Relaxed structures from a DFT study of interstitial O near the interface of amorphous SiO2 on monolayer MoS2

They can include metastable forms and reference structures, such as a clean host or a free molecule. Learned potentials proposed many of the starting structures, and made any amorphous part.

A periodic cell (H8Mo16O87S32Si41), relaxed in r2SCAN+rVV10:
184
Lattice="12.6898 0 0 0 10.9897 0 0 0 22.2049" pbc="T T T"
S 1.778 2.554 1.541
S 4.953 2.552 1.546
S 8.12 2.551 1.546
S 11.294 2.551 1.539
S 0.191 10.786 1.546
S 3.361 10.784 1.547
S 9.706 10.782 1.543
S 0.192 5.296 1.557
S 3.366 5.295 1.56
S 6.543 5.296 1.56
S 9.71 5.289 1.568
S 1.789 8.027 1.596
S 4.951 8.036 1.567
S 8.12 8.044 1.566
S 11.293 8.034 1.554
S 6.534 10.786 1.551
Mo 0.193 1.631 3.096
Mo 3.364 1.632 3.095
Mo 6.538 1.632 3.103
Mo 9.706 1.629 3.094
Mo 1.78 4.377 3.112
Mo 4.951 4.376 3.112
Mo 8.125 4.373 3.118
Mo 11.295 4.378 3.11
Mo 0.186 7.121 3.12
Mo 3.371 7.114 3.13
Mo 6.545 7.124 3.121
Mo 9.707 7.125 3.117
Mo 1.776 9.88 3.114
Mo 4.948 9.878 3.112
Mo 8.121 9.874 3.111
Mo 11.295 9.874 3.103
S 11.291 2.543 4.636
S 1.78 2.539 4.652
S 4.948 2.541 4.662
S 8.127 2.537 4.666
S 0.189 5.287 4.676
S 3.366 5.279 4.678
S 6.539 5.287 4.673
S 9.709 5.29 4.674
S 1.775 8.045 4.677
S 4.957 8.04 4.667
S 8.126 8.046 4.679
S 11.292 8.05 4.667
S 0.185 10.798 4.665
S 3.357 10.803 4.659
S 6.537 10.797 4.661
S 9.707 10.794 4.654
H 4.84 9.035 6.811
H 11.875 6.573 7.083
O 0.138 1.993 7.279
O 4.789 9.871 7.287
O 10.282 1.368 7.446
H 10.409 0.409 7.464
O 10.966 3.928 7.691
O 11.158 6.593 7.726
H 10.45 8.43 7.656
O 9.916 9.239 7.715
O 1.121 2.946 7.823
Si 11.378 2.404 8.002
O 7.401 9.897 7.952
Si 5.879 10.19 8.43
Si 10.965 5.249 8.637
Si 8.634 9.163 8.706
O 5.649 0.745 8.836
O 3.4 2.154 8.971
O 8.282 7.644 9.114
Si 1.834 2.378 9.221
O 9.504 5.351 9.312
O 5.762 3.258 9.485
O 6.789 5.572 9.533
Si 4.878 1.923 9.602
O 11.599 2.315 9.616
O 1.129 0.981 9.681
O 12.171 5.136 9.708
O 5.682 9.244 9.726
Si 8.235 6.217 9.835
O 8.928 9.946 10.086
O 1.536 3.521 10.344
Si 5.734 4.637 10.319
O 4.241 5.236 10.266
Si 12.364 1.127 10.408
O 1.814 6.116 10.41
O 11.407 10.814 10.371
Si 0.759 4.913 10.663
O 3.798 7.756 10.741
Si 3.288 6.275 11.043
Si 4.729 9.021 10.995
Si 9.907 10.797 11.011
O 9.336 1.333 11.11
O 4.734 1.676 11.197
O 3.744 10.285 11.215
O 8.315 6.188 11.455
O 12.681 1.525 11.947
O 6.052 4.481 11.909
O 10.775 6.099 11.988
Si 4.004 0.598 12.147
O 9.384 3.761 12.159
O 0.364 5.032 12.251
O 5.693 8.842 12.291
Si 8.835 2.247 12.354
O 7.213 2.257 12.402
Si 9.372 5.383 12.367
O 0.998 10.138 12.483
O 9.952 10.181 12.516
O 2.599 1.228 12.624
O 3.275 6.019 12.654
O 0.106 7.665 12.739
Si 1.079 0.734 12.848
Si 12.114 6.206 12.886
Si 6.277 3.392 13.076
O 4.963 0.115 13.365
Si 0.936 8.846 13.453
Si 6.019 9.875 13.503
O 7.522 10.439 13.457
O 9.296 1.428 13.698
O 4.89 2.855 13.737
O 2.454 8.309 13.712
Si 9.073 10.795 13.748
O 9.112 5.648 13.928
Si 2.988 6.807 14.038
O 7.101 3.994 14.347
O 0.685 0.958 14.388
O 11.649 6.07 14.437
O 1.809 6.099 14.923
O 4.366 6.879 14.902
O 5.842 9.094 14.893
O 0.277 9.37 14.855
Si 10.149 6.115 15.069
O 9.556 10.167 15.137
Si 4.296 2.938 15.249
O 3.073 3.96 15.266
O 9.56 7.551 15.518
Si 0.489 10.829 15.543
O 3.773 1.495 15.742
Si 5.068 8.018 15.811
Si 7.01 3.75 15.946
Si 2.027 4.921 16.02
Si 9.461 8.991 16.235
O 5.44 3.491 16.267
O 10.178 5.081 16.31
O 11.957 0.342 16.431
O 7.853 2.43 16.399
O 1.83 10.804 16.442
O 0.74 4.024 16.475
O 3.926 8.806 16.646
O 7.617 4.99 16.804
O 6.152 7.452 16.895
Si 2.881 0.924 16.963
O 8.074 9.214 17.068
O 10.744 9.037 17.195
O 2.635 5.561 17.387
Si 9.097 4.985 17.513
O 9.821 1.165 17.612
O 2.107 2.13 17.707
Si 11.392 0.913 17.826
Si 8.595 2.176 17.832
Si 0.829 3.131 17.853
Si 6.9 8.477 17.933
O 3.85 0.153 17.997
Si 4.085 9.541 18.087
O 12.184 2.286 18.177
O 9.206 3.6 18.338
O 9.405 6.225 18.473
O 5.67 9.4 18.51
O 0.221 8.557 18.595
Si 11.407 9.167 18.66
H 6.992 0.903 18.782
O 7.558 1.659 18.957
Si 2.303 5.342 18.979
O 2.951 8.908 19.043
O 11.551 10.763 18.978
O 1.174 4.16 19.056
O 7.653 7.903 19.243
H 4.143 4.191 19.532
Si 1.525 8.284 19.539
O 1.729 6.684 19.645
Si 9.137 7.33 19.622
O 10.361 8.404 19.65
O 3.646 4.967 19.799
O 1.098 8.957 20.939
O 9.109 6.697 21.102
H 8.366 6.139 21.343
H 1.585 8.732 21.741

A periodic cell (H8Mo16O87S32Si41, charge -1, net moment 1 μB), relaxed in r2SCAN+rVV10:
184
Lattice="12.6898 0 0 0 10.9897 0 0 0 22.2049" pbc="T T T"
S 0.597 0.121 1.517
S 3.763 0.127 1.519
S 6.932 0.116 1.514
S 10.108 0.111 1.51
S 2.177 2.873 1.519
S 5.35 2.87 1.518
S 8.519 2.861 1.509
S 11.701 2.871 1.513
S 0.605 5.627 1.459
S 3.762 5.606 1.521
S 6.932 5.608 1.507
S 10.12 5.608 1.533
S 5.349 8.36 1.516
S 8.524 8.367 1.512
S 11.683 8.358 1.511
S 2.195 8.366 1.55
Mo 6.937 1.947 3.07
Mo 10.097 1.944 3.061
Mo 0.597 1.952 3.069
Mo 3.77 1.955 3.075
Mo 2.145 4.716 3.079
Mo 5.364 4.698 3.078
Mo 8.503 4.686 3.068
Mo 11.749 4.73 3.069
Mo 0.583 7.423 3.066
Mo 3.771 7.436 3.077
Mo 6.945 7.437 3.061
Mo 10.106 7.451 3.073
Mo 2.184 10.212 3.085
Mo 5.348 10.198 3.074
Mo 8.517 10.189 3.071
Mo 11.7 10.192 3.068
S 0.588 0.127 4.634
S 3.768 0.132 4.636
S 6.933 0.119 4.631
S 10.107 0.111 4.61
S 2.176 2.867 4.636
S 5.355 2.865 4.633
S 8.524 2.86 4.625
S 11.698 2.873 4.613
S 0.579 5.642 4.621
S 3.765 5.608 4.637
S 6.943 5.616 4.635
S 10.104 5.606 4.62
S 5.362 8.35 4.608
S 2.177 8.361 4.632
S 8.516 8.354 4.624
S 11.692 8.363 4.631
O 0.542 5.725 6.117
H 10.977 1.063 6.495
H 4.83 8.814 6.788
H 11.893 6.483 7.098
O 11.092 1.221 7.436
O 4.582 9.499 7.419
H 10.231 8.139 7.62
O 9.649 8.922 7.606
O 10.969 3.915 7.723
O 11.142 6.583 7.722
O 0.656 2.688 7.929
O 7.205 9.794 7.953
Si 11.713 2.536 8.106
Si 5.686 10.06 8.448
Si 10.892 5.26 8.628
O 5.34 0.633 8.676
Si 8.447 9.015 8.661
O 3.152 2.125 8.845
Si 1.598 2.317 9.205
O 7.973 7.555 9.183
O 9.404 5.355 9.258
Si 4.607 1.798 9.495
O 5.566 3.087 9.456
O 6.681 5.352 9.511
O 11.483 2.274 9.713
O 1.002 0.908 9.811
O 12.046 5.133 9.761
Si 8.079 6.098 9.824
O 5.592 9.323 9.887
O 8.841 9.826 10.002
O 1.39 3.469 10.35
Si 5.592 4.459 10.296
O 4.104 5.075 10.271
O 1.708 6.06 10.449
O 11.281 10.734 10.45
Si 12.214 1.059 10.492
Si 0.639 4.865 10.688
O 3.795 7.595 10.695
Si 3.2 6.157 11.044
Si 9.752 10.673 10.988
O 9.15 1.199 11.101
O 4.444 1.492 11.081
Si 4.597 8.914 11.068
O 3.502 10.079 11.327
O 8.16 6.036 11.447
O 5.919 4.314 11.888
O 12.503 1.449 12.045
O 10.615 5.943 12.01
Si 3.796 0.463 12.136
O 9.198 3.619 12.183
O 0.248 4.965 12.282
O 7.037 2.088 12.417
Si 8.662 2.098 12.354
Si 9.204 5.242 12.377
O 5.512 8.708 12.398
O 0.805 10.044 12.537
O 9.73 10.029 12.488
O 2.429 1.111 12.692
O 3.18 5.923 12.661
O 12.584 7.578 12.762
Si 0.902 0.636 12.914
Si 11.948 6.097 12.906
Si 6.122 3.248 13.076
O 4.833 0.064 13.322
Si 0.753 8.734 13.478
Si 5.828 9.793 13.564
O 7.35 10.296 13.559
O 9.14 1.282 13.695
O 4.721 2.741 13.724
O 2.27 8.181 13.71
Si 8.914 10.65 13.754
O 8.943 5.535 13.937
Si 2.837 6.693 14.04
O 6.952 3.85 14.344
O 0.522 0.839 14.463
O 11.484 5.954 14.458
O 1.668 5.966 14.927
O 4.204 6.789 14.919
O 0.119 9.236 14.901
O 5.554 9.089 14.982
Si 9.981 5.992 15.082
O 9.453 10.031 15.131
Si 4.134 2.807 15.24
O 2.885 3.797 15.251
O 9.398 7.427 15.547
Si 0.351 10.687 15.597
O 3.645 1.358 15.757
Si 6.841 3.631 15.947
Si 4.868 7.922 15.859
Si 1.876 4.782 16.021
O 5.268 3.391 16.246
Si 9.303 8.877 16.248
O 10.009 4.947 16.314
O 7.664 2.303 16.419
O 11.843 0.183 16.52
O 0.579 3.909 16.498
O 1.717 10.648 16.453
O 7.455 4.872 16.799
O 3.709 8.616 16.752
O 6 7.357 16.89
Si 2.745 0.791 16.975
O 7.899 9.128 17.045
O 10.556 8.919 17.247
O 2.518 5.407 17.381
Si 8.93 4.864 17.52
O 9.679 1.071 17.59
O 1.935 1.986 17.692
Si 8.431 2.052 17.839
Si 11.233 0.796 17.875
Si 0.68 3.005 17.871
Si 6.745 8.381 17.933
O 3.706 0.028 18.021
O 12.034 2.168 18.22
Si 3.912 9.414 18.152
O 9.037 3.478 18.343
O 9.256 6.109 18.468
O 5.507 9.277 18.536
O 0.052 8.483 18.627
H 6.72 0.885 18.743
Si 11.222 9.054 18.71
O 7.435 1.483 18.971
Si 2.167 5.222 18.968
O 11.331 10.653 19.042
O 1.043 4.035 19.068
O 2.78 8.831 19.148
O 7.512 7.808 19.227
O 1.543 6.567 19.591
Si 8.96 7.187 19.64
Si 1.344 8.171 19.576
O 3.548 4.824 19.702
O 10.209 8.247 19.699
H 3.608 4.883 20.659
O 0.885 8.761 20.999
O 8.729 6.496 21.065
H 9.465 6.243 21.637
H 1.473 8.685 21.765

A periodic cell (H8Mo16O87S32Si41), relaxed in r2SCAN+rVV10:
184
Lattice="12.6898 0 0 0 10.9897 0 0 0 22.2049" pbc="T T T"
S 1.761 2.532 1.543
S 4.936 2.53 1.548
S 8.103 2.53 1.548
S 11.278 2.529 1.541
S 0.174 10.764 1.548
S 3.345 10.762 1.549
S 9.689 10.761 1.545
S 0.175 5.274 1.559
S 3.349 5.273 1.563
S 6.526 5.275 1.562
S 9.692 5.268 1.57
S 1.772 8.005 1.598
S 4.934 8.014 1.57
S 8.103 8.022 1.569
S 11.276 8.013 1.556
S 6.517 10.765 1.553
Mo 0.176 1.609 3.098
Mo 3.347 1.611 3.097
Mo 6.521 1.611 3.105
Mo 9.69 1.608 3.096
Mo 1.763 4.355 3.115
Mo 4.934 4.354 3.115
Mo 8.108 4.351 3.12
Mo 11.279 4.356 3.111
Mo 0.169 7.099 3.122
Mo 3.354 7.093 3.133
Mo 6.527 7.103 3.125
Mo 9.691 7.104 3.119
Mo 1.759 9.858 3.116
Mo 4.931 9.856 3.115
Mo 8.105 9.852 3.113
Mo 11.278 9.853 3.105
S 11.275 2.521 4.638
S 1.764 2.517 4.654
S 4.931 2.519 4.665
S 8.11 2.515 4.668
S 0.172 5.265 4.678
S 3.348 5.257 4.681
S 6.522 5.265 4.676
S 9.693 5.268 4.676
S 1.758 8.023 4.68
S 4.939 8.019 4.671
S 8.11 8.024 4.682
S 11.275 8.028 4.668
S 0.168 10.777 4.667
S 3.34 10.781 4.661
S 6.521 10.775 4.663
S 9.691 10.773 4.656
H 4.844 9.031 6.817
H 11.87 6.576 7.073
O 0.139 1.997 7.281
O 4.795 9.871 7.288
H 10.416 0.413 7.468
O 10.285 1.372 7.453
O 10.969 3.934 7.692
O 11.158 6.598 7.723
H 10.454 8.432 7.656
O 9.922 9.244 7.717
O 1.125 2.951 7.82
Si 11.381 2.41 8.005
O 7.408 9.904 7.952
Si 5.885 10.196 8.429
Si 10.969 5.255 8.637
Si 8.64 9.17 8.707
O 5.652 0.752 8.832
O 3.405 2.163 8.968
O 8.287 7.652 9.117
Si 1.839 2.386 9.219
O 9.509 5.358 9.314
O 5.768 3.264 9.483
O 6.794 5.579 9.533
Si 4.883 1.929 9.599
O 11.605 2.324 9.619
O 1.135 0.989 9.682
O 12.177 5.146 9.706
O 5.69 9.252 9.728
Si 8.24 6.225 9.837
O 8.934 9.954 10.087
O 1.542 3.531 10.341
Si 5.739 4.643 10.318
O 4.246 5.242 10.267
Si 12.371 1.136 10.41
O 1.82 6.126 10.409
O 11.414 10.823 10.371
Si 0.765 4.923 10.661
O 3.808 7.762 10.742
Si 3.295 6.282 11.044
Si 4.737 9.028 10.996
Si 9.914 10.805 11.011
O 9.343 1.341 11.11
O 4.741 1.682 11.194
O 3.751 10.291 11.216
O 8.32 6.195 11.457
O 12.688 1.533 11.949
O 6.058 4.487 11.908
O 10.781 6.109 11.988
Si 4.012 0.605 12.146
O 9.392 3.77 12.16
O 0.37 5.041 12.249
O 5.702 8.85 12.292
O 7.22 2.265 12.404
Si 8.843 2.255 12.355
Si 9.379 5.391 12.368
O 1.005 10.146 12.484
O 9.96 10.19 12.515
O 2.608 1.236 12.623
O 3.282 6.027 12.655
O 0.113 7.674 12.74
Si 1.087 0.743 12.848
Si 12.121 6.214 12.886
Si 6.284 3.4 13.077
O 4.971 0.124 13.364
Si 0.944 8.854 13.454
Si 6.028 9.884 13.503
O 7.531 10.448 13.457
O 9.305 1.436 13.698
O 4.898 2.862 13.738
O 2.462 8.318 13.712
Si 9.082 10.804 13.749
O 9.12 5.657 13.93
Si 2.996 6.816 14.038
O 7.108 4.004 14.346
O 0.695 0.967 14.389
O 11.657 6.076 14.437
O 1.818 6.109 14.924
O 4.375 6.889 14.902
O 5.852 9.103 14.894
O 0.285 9.379 14.856
Si 10.158 6.123 15.07
O 9.565 10.175 15.137
Si 4.305 2.946 15.25
O 3.082 3.97 15.268
O 9.571 7.559 15.519
Si 0.498 10.838 15.544
O 3.781 1.503 15.743
Si 5.078 8.027 15.812
Si 7.018 3.759 15.946
Si 2.036 4.93 16.021
Si 9.472 8.999 16.236
O 5.45 3.498 16.268
O 10.187 5.089 16.311
O 11.966 0.352 16.431
O 7.864 2.44 16.397
O 1.838 10.813 16.444
O 0.749 4.033 16.476
O 3.936 8.816 16.647
O 7.626 4.999 16.804
O 6.161 7.461 16.896
Si 2.89 0.932 16.965
O 8.085 9.222 17.069
O 10.755 9.047 17.195
O 2.643 5.571 17.389
Si 9.106 4.994 17.513
O 9.83 1.174 17.613
O 2.115 2.138 17.709
Si 11.401 0.923 17.827
Si 8.603 2.185 17.831
Si 0.838 3.14 17.855
Si 6.91 8.486 17.934
O 3.859 0.162 18
Si 4.095 9.55 18.087
O 12.193 2.296 18.178
O 9.213 3.609 18.339
O 9.414 6.233 18.474
O 5.681 9.41 18.51
O 0.232 8.568 18.596
Si 11.418 9.177 18.66
H 6.999 0.91 18.778
O 7.565 1.667 18.954
Si 2.312 5.351 18.981
O 2.962 8.914 19.044
O 11.561 10.773 18.979
O 1.183 4.169 19.058
O 7.663 7.912 19.244
H 4.151 4.199 19.537
Si 1.536 8.293 19.541
O 1.737 6.693 19.647
Si 9.147 7.339 19.623
O 10.371 8.414 19.65
O 3.655 4.977 19.801
O 1.111 8.967 20.942
O 9.123 6.708 21.103
H 8.385 6.144 21.345
H 1.591 8.732 21.745

A periodic cell (H8Mo16O87S32Si41), relaxed in r2SCAN+rVV10:
184
Lattice="12.6898 0 0 0 10.9897 0 0 0 22.2049" pbc="T T T"
S 0.484 0.143 1.434
S 3.657 0.145 1.424
S 6.834 0.144 1.431
S 10.008 0.138 1.435
S 2.07 2.903 1.425
S 5.254 2.898 1.426
S 8.426 2.893 1.435
S 11.593 2.896 1.435
S 0.489 5.644 1.446
S 3.664 5.641 1.439
S 6.845 5.638 1.442
S 5.252 8.383 1.443
S 8.43 8.391 1.446
S 11.593 8.38 1.447
S 10.027 5.631 1.463
S 2.087 8.376 1.482
Mo 0.491 1.976 2.988
Mo 3.662 1.984 2.973
Mo 6.837 1.977 2.987
Mo 10.007 1.972 2.99
Mo 2.079 4.726 2.996
Mo 5.251 4.722 2.991
Mo 8.43 4.717 3.001
Mo 11.6 4.721 3.007
Mo 0.486 7.468 3.011
Mo 3.673 7.462 3.007
Mo 6.847 7.472 2.996
Mo 10.009 7.469 3.007
Mo 2.075 10.229 2.994
Mo 5.245 10.226 2.988
Mo 8.418 10.217 2.993
Mo 11.594 10.217 2.998
S 6.83 0.149 4.547
S 9.996 0.138 4.541
S 3.654 0.168 4.53
S 2.081 2.891 4.537
S 5.246 2.889 4.542
S 11.592 2.887 4.537
S 5.258 8.388 4.542
S 0.49 0.151 4.554
S 8.423 2.883 4.553
S 0.494 5.636 4.568
S 3.669 5.629 4.558
S 6.839 5.636 4.551
S 10.008 5.633 4.563
S 2.082 8.395 4.56
S 8.421 8.389 4.56
S 11.592 8.389 4.565
H 4.736 9.41 6.58
O 11.142 1.259 7.124
H 11.658 6.477 7.11
O 4.736 10.169 7.175
H 10.771 0.453 7.503
O 0.252 3.27 7.491
O 1.469 2.481 7.626
O 10.935 6.522 7.746
H 10.273 8.242 7.712
O 10.587 3.857 7.778
O 9.783 9.081 7.776
Si 11.52 2.559 7.986
O 7.268 9.78 7.96
Si 5.759 10.144 8.416
Si 10.719 5.202 8.687
Si 8.497 9.088 8.752
O 5.709 0.622 9.089
O 3.407 1.939 9.145
Si 1.839 2.21 9.217
O 8.082 7.624 9.28
O 9.303 5.348 9.425
O 5.328 9.026 9.505
O 11.555 2.214 9.574
O 1.058 0.846 9.685
O 5.706 3.16 9.657
O 11.98 5.062 9.695
O 6.594 5.541 9.683
Si 4.878 1.793 9.795
Si 8.037 6.192 9.978
O 8.786 9.962 10.078
O 1.36 3.417 10.198
Si 12.292 1.022 10.39
O 4.077 5.09 10.377
O 1.662 6.002 10.41
O 11.293 10.74 10.35
Si 5.591 4.55 10.466
Si 0.594 4.797 10.607
O 3.647 7.628 10.899
Si 4.594 8.909 10.924
Si 9.805 10.749 11.015
O 9.263 1.292 11.145
Si 3.109 6.143 11.117
O 3.652 10.196 11.207
O 4.688 1.566 11.385
O 8.144 6.126 11.595
O 12.6 1.396 11.938
O 10.626 6.023 12.036
O 5.901 4.399 12.059
O 5.726 8.826 12.092
Si 3.902 0.441 12.233
O 9.272 3.687 12.206
O 0.198 4.873 12.2
Si 8.742 2.17 12.407
Si 9.236 5.301 12.446
O 7.121 2.178 12.471
O 0.879 9.985 12.521
O 9.855 10.102 12.506
O 2.49 1.064 12.694
O 3.028 5.846 12.716
O 0.004 7.505 12.783
Si 0.956 0.586 12.873
Si 11.994 6.051 12.896
Si 6.17 3.275 13.187
Si 5.967 9.71 13.436
O 4.826 10.873 13.445
Si 0.807 8.7 13.505
O 7.434 10.361 13.478
O 9.216 1.329 13.734
O 2.315 8.158 13.802
Si 8.991 10.696 13.76
O 4.804 2.706 13.862
O 9.004 5.514 14.017
Si 2.817 6.641 14.109
O 0.517 0.82 14.401
O 7.006 3.859 14.458
O 11.56 5.867 14.453
O 5.832 8.762 14.722
O 4.222 6.678 14.927
O 0.126 9.239 14.892
O 1.661 5.945 15.03
Si 10.081 5.961 15.127
O 9.489 10.031 15.127
Si 4.203 2.812 15.368
O 2.974 3.83 15.378
O 9.538 7.418 15.557
Si 0.353 10.702 15.572
Si 4.996 7.841 15.741
O 3.677 1.368 15.849
Si 6.918 3.611 16.056
Si 1.907 4.773 16.126
Si 9.367 8.867 16.238
O 5.347 3.369 16.384
O 10.108 4.937 16.375
O 1.711 10.674 16.443
O 11.847 0.22 16.49
O 7.751 2.28 16.499
O 3.909 8.759 16.519
O 0.627 3.863 16.573
O 7.551 4.843 16.908
O 6.044 7.285 16.862
Si 2.753 0.77 17.029
O 7.94 9.078 17.002
O 10.596 8.945 17.26
O 2.503 5.417 17.497
Si 9.043 4.827 17.59
O 9.706 0.979 17.707
O 1.974 1.955 17.8
Si 11.285 0.753 17.903
Si 8.507 2.024 17.925
Si 0.707 2.969 17.95
Si 6.793 8.322 17.886
Si 3.99 9.364 18.025
O 3.698 10.956 18.06
O 12.056 2.135 18.268
O 9.16 3.437 18.403
O 5.564 9.229 18.483
O 9.367 6.055 18.559
O 0.091 8.358 18.592
Si 11.297 9.011 18.708
H 6.902 0.786 18.915
O 2.856 8.615 18.896
O 11.483 10.599 19.044
O 7.472 1.544 19.069
Si 2.169 5.187 19.087
O 1.056 3.99 19.157
O 7.565 7.756 19.182
Si 1.424 8.12 19.506
H 3.993 4.03 19.686
O 1.574 6.527 19.745
Si 9.022 7.191 19.652
O 10.259 8.251 19.71
O 3.509 4.825 19.918
O 1.075 8.938 20.848
O 8.869 6.599 21.139
H 8.03 6.199 21.387
H 1.645 8.843 21.623

A periodic cell (H8Mo16O87S32Si41), relaxed in r2SCAN+rVV10:
184
Lattice="12.6898 0 0 0 10.9897 0 0 0 22.2049" pbc="T T T"
S 2.42 2.742 1.348
S 5.603 2.739 1.363
S 8.767 2.732 1.37
S 11.934 2.732 1.354
S 0.833 5.481 1.369
S 4.012 5.478 1.376
S 7.18 5.475 1.395
S 10.357 5.475 1.386
S 2.432 8.209 1.398
S 5.6 8.22 1.381
S 8.767 8.233 1.395
S 11.925 8.212 1.381
S 0.825 10.967 1.357
S 4.006 10.972 1.351
S 7.179 10.972 1.369
S 10.345 10.961 1.364
Mo 0.839 1.811 2.902
Mo 4.006 1.821 2.901
Mo 7.181 1.815 2.926
Mo 10.353 1.806 2.917
Mo 2.421 4.563 2.924
Mo 5.591 4.558 2.936
Mo 8.774 4.555 2.94
Mo 11.942 4.559 2.926
Mo 0.829 7.304 2.936
Mo 4.015 7.302 2.94
Mo 7.186 7.311 2.944
Mo 10.348 7.304 2.945
Mo 2.417 10.063 2.916
Mo 5.588 10.063 2.922
Mo 8.759 10.055 2.934
Mo 11.935 10.052 2.924
S 11.952 2.717 4.447
S 3.992 0.006 4.453
S 2.421 2.724 4.466
S 5.587 2.722 4.48
S 8.774 2.718 4.488
S 0.834 5.47 4.49
S 4.003 5.469 4.492
S 7.183 5.471 4.495
S 10.36 5.466 4.498
S 2.421 8.234 4.485
S 5.593 8.233 4.488
S 8.765 8.228 4.504
S 11.937 8.226 4.496
S 0.835 10.978 4.473
S 7.169 10.977 4.487
S 10.344 10.965 4.471
H 4.796 9.231 6.615
O 11.429 1.09 7.014
O 11.586 3.788 7.232
O 4.658 9.993 7.189
H 10.963 0.347 7.415
H 11.711 6.608 7.396
O 0.94 2.451 7.841
O 10.238 3.994 7.811
H 10.195 8.303 7.816
O 9.699 9.14 7.847
Si 12.004 2.318 7.875
O 10.918 6.626 7.941
O 7.19 9.866 8.023
Si 5.656 10.168 8.441
Si 10.607 5.271 8.805
Si 8.408 9.158 8.818
O 5.495 0.69 8.985
O 3.262 2.097 9.035
Si 1.691 2.23 9.268
O 7.973 7.69 9.325
O 11.557 2.153 9.444
O 9.188 5.417 9.527
O 5.583 3.218 9.637
O 5.293 9.125 9.621
Si 4.71 1.872 9.724
O 6.479 5.606 9.714
O 11.868 4.972 9.766
O 1.046 0.833 9.86
Si 7.909 6.268 10.04
O 8.694 10.009 10.158
O 1.288 3.426 10.316
Si 12.217 1.036 10.433
O 3.955 5.136 10.386
O 1.528 6.022 10.442
O 11.214 10.758 10.417
Si 5.469 4.597 10.467
Si 0.494 4.795 10.689
O 3.511 7.677 10.838
Si 4.46 8.95 10.978
Si 2.988 6.196 11.118
Si 9.726 10.799 11.078
O 9.209 1.353 11.189
O 3.501 10.225 11.25
O 4.495 1.617 11.309
O 8.011 6.205 11.657
O 12.449 1.476 11.982
O 5.786 4.435 12.055
O 10.511 6.064 12.069
Si 3.762 0.507 12.223
O 9.128 3.747 12.244
O 5.523 8.812 12.204
O 0.092 4.926 12.275
O 6.992 2.203 12.437
Si 8.619 2.219 12.428
Si 9.109 5.36 12.485
O 0.738 10.065 12.549
O 9.766 10.168 12.577
O 2.362 1.13 12.728
O 2.938 5.94 12.725
O 12.572 7.573 12.8
Si 0.824 0.666 12.905
Si 11.877 6.117 12.934
Si 6.054 3.302 13.172
O 4.729 10.979 13.421
Si 0.68 8.774 13.523
Si 5.825 9.776 13.479
O 7.314 10.381 13.464
O 9.051 1.385 13.775
O 4.679 2.751 13.843
O 2.194 8.24 13.813
Si 8.854 10.747 13.802
O 8.888 5.578 14.056
Si 2.716 6.729 14.12
O 0.394 0.892 14.437
O 6.907 3.865 14.441
O 11.446 5.958 14.492
O 5.69 8.912 14.825
O 4.123 6.779 14.937
O 0.002 9.304 14.916
O 1.568 6.018 15.039
Si 9.965 6.029 15.161
O 9.321 10.095 15.187
Si 4.08 2.859 15.351
O 2.856 3.883 15.363
O 9.411 7.48 15.601
Si 0.229 10.766 15.601
O 3.555 1.418 15.842
Si 4.872 7.925 15.798
Si 6.803 3.651 16.043
Si 1.806 4.835 16.125
Si 9.245 8.924 16.294
O 5.228 3.418 16.361
O 9.999 4.983 16.39
O 11.723 0.282 16.521
O 7.628 2.33 16.525
O 1.59 10.731 16.47
O 0.519 3.935 16.577
O 3.76 8.793 16.595
O 7.427 4.9 16.876
O 5.924 7.356 16.912
Si 2.639 0.831 17.036
O 7.839 9.12 17.101
O 10.5 9.008 17.286
O 2.415 5.465 17.496
Si 8.907 4.898 17.583
O 9.59 1.066 17.745
O 1.864 2.024 17.797
Si 11.168 0.827 17.931
Si 8.38 2.099 17.957
Si 0.599 3.038 17.953
Si 6.669 8.375 17.961
O 3.59 0.042 18.073
Si 3.866 9.436 18.082
O 11.949 2.206 18.282
O 9.011 3.526 18.429
O 9.217 6.164 18.506
O 5.44 9.295 18.539
O 12.653 8.431 18.678
Si 11.168 9.084 18.75
H 6.797 0.844 18.959
O 2.732 8.721 18.977
O 7.349 1.616 19.103
Si 2.074 5.245 19.087
O 11.354 10.674 19.078
O 0.955 4.055 19.161
O 7.415 7.797 19.273
Si 1.309 8.18 19.565
H 3.906 4.098 19.683
O 1.477 6.582 19.741
Si 8.898 7.235 19.67
O 10.11 8.325 19.735
O 3.412 4.885 19.921
O 0.981 8.944 20.947
O 8.844 6.545 21.119
H 8.055 6.062 21.384
H 1.648 8.912 21.644
